{"formula": "ZrAgZn4", "sg": "F-43m", "xc": "r2SCAN", "remark": "without LO-TO splitting", "highest zone-center phonon [cm-1]": 281}
{"formula": "BaCa3Se4", "sg": "P4/mmm", "case": "at 6 GPa", "xc": "r2SCAN", "remark": "without LO-TO splitting", "highest zone-center phonon [cm-1]": 265}